Simulation summary

We ran r²SCAN+rVV10 on the reaction [C4H7O2]* + Hf(NMe2)4 → NMe2* + [C4H7O2]Hf(NMe2)3 (Hf(NMe2)4 = tetrakis(dimethylamido)hafnium) at a full inhibitor layer of butanoic acid (bound by nPrCOOH + OH* → C4H7O2* + H2O; 3.4 per nm²) on amorphous SiO2 with 4.1 OH/nm² (1.45 nm² cell) (remark: not checked against measurements; an unconfirmed saddle; one patch of a glass that a learned potential made; the slab has a lower form) and found that its transition-state energy (relative to the separated reactants) is 0.60 eV and its activation barrier (from the adsorbed state) is 1.44 eV.

When the reaction HfCl4 → HfCl3* + Cl* at a full inhibitor layer of diethyl disulfide (bound by Et2S2 → 2 C2H5S*; 2.7 per nm²) on clean (110) facet of W (1.48 nm² cell) is calculated with rev-vdW-DF2//r²SCAN+rVV10 (remark: not checked against measurements; from a constrained structure, not a true saddle; the inhibitors move aside, over an unknown barrier; the top may be a constrained point on the way into the layer), the transition-state energy (relative to the separated reactants) is 0.02 eV and the shift of the transition-state energy by the inhibitor (inhibited less uninhibited surface, each at its best site) is 2.64 eV.

We ran optB88-vdW//r²SCAN+rVV10 on the reaction Ru(tmm)(CO)3 → Ru(tmm)(CO)2* + CO* (Ru(tmm)(CO)3 = tricarbonyl(trimethylenemethane)ruthenium) at a full inhibitor layer of ethanol (bound by EtOH → C2H5O* + ½ H2; 6.7 per nm²), less one molecule per cell, on clean TiN(100) (1.78 nm² cell) (remark: not checked against measurements) and found that its transition-state energy (relative to the separated reactants) is 1.05 eV, its activation barrier (from the adsorbed state) is 1.80 eV, its shift of the transition-state energy by the inhibitor (inhibited less uninhibited surface, each at its best site) is 1.62 eV and its reaction energy (from the separated reactants to the adsorbed products) is 0.87 eV.

When the reaction O-H* + Mo(NMe2)4 → O-Mo(NMe2)3* + HNMe2 (Mo(NMe2)4 = tetrakis(dimethylamido)molybdenum) at a full inhibitor layer of acetylacetone (enol) (bound by Hacac + OH* → C5H7O2* + H2O; 3.6 per nm²), less one molecule per cell, on amorphous Al2O3 with 7.2 OH/nm² (1.11 nm² cell) is calculated with optB88-vdW//r²SCAN+rVV10 (remark: not checked against measurements; one patch of a glass that a learned potential made; the slab has a lower form), the transition-state energy (relative to the separated reactants) is 1.25 eV, the activation barrier (from the adsorbed state) is 2.29 eV, the shift of the transition-state energy by the inhibitor (inhibited less uninhibited surface, each at its best site) is 2.48 eV, the reaction energy (from the separated reactants to the adsorbed products) is 0.66 eV and the reaction energy (from the separated reactants to the separated products) is 0.97 eV.

When the reaction N-H* + Ti(NMe2)4 → N-Ti(NMe2)3* + HNMe2 (Ti(NMe2)4 = tetrakis(dimethylamido)titanium) at a full inhibitor layer of acetylacetone (enol) (bound by Hacac + NH2* → C5H7O2* + NH3; 3.4 per nm²), less one molecule per cell, on amorphous Si3N4 film surface with NH2 and NH site densities of 4.3 and 4.3 nm⁻², respectively (1.16 nm² cell) is calculated with r²SCAN+rVV10 (remark: not checked against measurements; a higher saddle may lie on the way; from a constrained structure, not a true saddle; its edge-sharing tetrahedra may be unusually reactive; one patch of a glass that a learned potential made; the slab has a lower form), the transition-state energy (relative to the separated reactants) is 1.96 eV, the activation barrier (from the adsorbed state) is 2.62 eV and the shift of the transition-state energy by the inhibitor (inhibited less uninhibited surface, each at its best site) is 2.36 eV.

We ran r²SCAN+rVV10 on the reaction Hf(NEtMe)4 → C12H31HfN4* + H* (by C-H scission; Hf(NEtMe)4 = tetrakis(ethylmethylamido)hafnium) at a full inhibitor layer of pyridine (bound by pyridine → pyridine*; 2.5 per nm²) on clean (0001) facet of Ru (1.57 nm² cell) (remark: not checked against measurements; the inhibitors move aside, over an unknown barrier) and found that its transition-state energy (relative to the separated reactants) is 0.06 eV, its activation barrier (from the adsorbed state) is 0.37 eV, its shift of the transition-state energy by the inhibitor (inhibited less uninhibited surface, each at its best site) is 3.52 eV and its reaction energy (from the separated reactants to the adsorbed products) is -0.39 eV.

When the reaction O-[C6H15Si]* + HfCp(NMe2)3 → O-Hf(C5H5)(NMe2)2* + [C6H15Si]NMe2 (HfCp(NMe2)3 = (cyclopentadienyl)tris(dimethylamido)hafnium) at a full inhibitor layer of butyl(dimethylamino)dimethylsilane (bound by SiMe2(nBu)(NMe2) + H* → SiC6H15* + C2H7N; 2.5 per nm²), less one molecule per cell, on amorphous HfO2 with 6.7 OH per nm² (1.19 nm² cell) is calculated with optB88-vdW//r²SCAN+rVV10 (remark: not checked against measurements; from a constrained structure, not a true saddle; one patch of a glass that a learned potential made), the transition-state energy (relative to the separated reactants) is 2.62 eV and the activation barrier (from the adsorbed state) is 3.85 eV.

When the reaction Ru(tmm)(CO)3 → Ru(tmm)(CO)2* + CO (Ru(tmm)(CO)3 = tricarbonyl(trimethylenemethane)ruthenium) at a full inhibitor layer of acetic acid (bound by AcOH + OH* → C2H3O2* + H2O; 3.4 per nm²) on a-WO3 with 4.1 OH/nm² (W native oxide model) (1.46 nm² cell) is calculated with HSE06-D3(BJ)//r²SCAN+rVV10 (remark: not checked against measurements; from a constrained structure, not a true saddle; one patch of a glass that a learned potential made), the transition-state energy (relative to the separated reactants) is 0.96 eV, the activation barrier (from the adsorbed state) is 1.83 eV and the shift of the transition-state energy by the inhibitor (inhibited less uninhibited surface, each at its best site) is -0.09 eV.